Simulation summary

crystal	symmetry	system	method	result
RbIF	I4/mmm	interstitial H	r2SCAN+rVV10, against HSE06's band edges	defect's deepest level, from the nearer band edge 0.90 eV; defect's donor level, below the conduction-band bottom 0.90 eV; interstitial hydrogen's acceptor level above the valence-band top 2.23 eV
cubic ordered Cd₀.₂₅Zn₀.₇₅Se	P4̄3m, No. 215	Li dopant on a Zn site (Li_Zn)	r2SCAN, against HSE06's band edges	defect's deepest level, from the nearer band edge 0.15 eV; dopant acceptor level above the valence-band top 0.15 eV
K2NiH4	I4/mmm	interstitial H	r2SCAN, against HSE06's band edges	defect's deepest level, from the nearer band edge 1.02 eV; interstitial hydrogen's donor level below the conduction-band bottom 2.06 eV; defect's acceptor level, above the valence-band top 2.65 eV
rhombohedral Sr₂BiI	R3̄m, No. 166	interstitial H atom (Hᵢ)	r2SCAN+rVV10, against HSE06's band edges	defect's deepest level, from the nearer band edge 0.47 eV; defect's donor level, below the conduction-band bottom 1.09 eV; defect's acceptor level, above the valence-band top 0.47 eV
CdInBr3	Pnma	Na on Cd's site	r2SCAN+rVV10, against HSE06's band edges	defect's deepest level, from the nearer band edge 0.68 eV; dopant's acceptor level above the valence-band top 0.68 eV